Calculated properties

Task: estimate the r2SCAN+rVV10 result for cubic CoSi₂ (110) covered by tetragonal CoPt (100).
Answer: work of separation W_sep 4.33 J/m^2, shortest distance across the interface 2.38 angstrom and ΔΦ (film relative to the substrate) -0.284 eV